First-principles data

According to PET-OMat-S (machine-learned potential), Cu6TaVTe8 [P-4m2, no. 115] has a V/N of 26 Å³ per atom.